TaCoNi2 in I4/mmm, (112) surface; r²SCAN; WF: 4.96 eV
Sr<sub>9</sub>Ru<sub>16</sub>O<sub>48</sub>(O<sub>2</sub>)<sub>2</sub> in P-1; r²SCAN; net magnetization: 0.00 μB per atom